formula	space group	method	result
FeCr₂TiO₆	P1	r2SCAN+U	bulk modulus K 213 GPa
SrCu2F8	C2/m	HSE	calculated minimum vertical gap between the valence and conduction bands 3.67 eV; calculated band-gap energy (incl. SOC) 3.46 eV
Sc₂Au₃	I4/mmm	r²SCAN	elastic stiffness C11 154 GPa; elastic stiffness C12 114 GPa; elastic stiffness C13 95.7 GPa; elastic stiffness C33 186 GPa; elastic stiffness C44 49.1 GPa; elastic stiffness C66 79.3 GPa
LiCoF6	P-1	HSE	calculated energy gap 2.8 eV